DFT (r2SCAN) run on non-crystalline In-Zn oxide of metal composition In:Zn = 1:1, O atom (bonded to 1 In and 2 Zn; 3.06 Å from the defect) at an O vacancy holding one H (charge -1; as H on metal; the missing O was bonded to 1 In and 3 Zn; nearest metals Zn at 1.8 Å, Zn at 2.1 Å, In at 2.2 Å, Zn at 2.4 Å and Zn at 3.3 Å) (remark: such values missed their lab check; a learned potential made the glass; it may ionize in a larger cell; metals trap two of the electrons, and in HSE06 such forms are almost never as stable as charge +1) finished: oxygen-17 quadrupolar coupling C_Q = 4.76 MHz, quadrupolar asymmetry = 0.70